Hf4GaSnN2(11-20) slab in P-6m2, film 4.8 angstroms in thickness by HSE12s (remark: doubtful: it includes the strain energy of another functional's geometry) → surface energy 1.78 J/m2
Cs2PaF7 in C2/c, (001) surface, 3.5 Å film by r2SCAN meta-GGA → surface energy 0.19 J/m2